Calculated properties

| compound | system | functional | remark | surface-normal component of the infrared intensity per cell [km/mol] |
|---|---|---|---|---|
| α-cristobalite SiO2(101) surface with 4.9 single silanol groups per nm² | band of the O-H stretch of hydrogen-bonded OH2 bonded to Mg (one mode per cell) at the reacting site before the step Mg-O-H* + Hf(NMe2)4 → Mg-O-Hf(NMe2)3* + HNMe2 (earlier: MgCp2 binds at O-H and loses Cp as CpH, then H2O replaces the grafted group's Cp with OH, releasing CpH), 1.6 nm² cell | r²SCAN+rVV10 | not checked against measurements; other bonds also changed, which the equation doesn't show | 200 |